Simulation summary

LiNi2Si in Fm-3m, No. 225
functional: AM05
volume per atom: 10.3 Å^3/atom